Calculated properties

Formula	System	Functional	Remark	Result
(0001)-oriented wurtzite ZnO between short-circuited nitrogen-terminated ZrN(111) electrodes	8 cation planes thick, rock-salt ZrN strained to fit the film, abrupt single-domain model, at the interface that the polarization points away from	r2SCAN+rVV10	not checked against measurements	interfacial O–Zr contact density (O in the film, Zr in the electrode) 11.1 per nm²; shortest O(film)–Zr(electrode) distance 2.41 Å; average O(film)–Zr(electrode) contact distance 2.41 Å; interfacial Zn–Zr contact density (Zn in the film, Zr in the electrode) 33.3 per nm²; shortest Zn(film)–Zr(electrode) distance 3.49 Å; average Zn(film)–Zr(electrode) contact distance 3.50 Å
short-circuited ZrN(111)/ZrO₂(001)/ZrN(111) capacitor with a polar Pca2_1 film and N-terminated electrodes	8 cation planes thick, rock-salt ZrN strained to fit the film, single domain, polarization counted from cubic fluorite, at the interface that the polarization points away from	r2SCAN+rVV10	not checked against measurements; the electrode is strained by up to 6.2%; an electrode reconstructed; an interface reacted; the film reconstructed here	interfacial O–Zr contact density (O in the film, Zr in the electrode) 11.3 per nm²; shortest O(film)–Zr(electrode) distance 1.94 Å; average O(film)–Zr(electrode) contact distance 2.14 Å; interfacial Zr–N contact density (Zr in the film, N in the electrode) 5.0 per nm²; shortest Zr(film)–N(electrode) distance 2.11 Å; average Zr(film)–N(electrode) contact distance 2.19 Å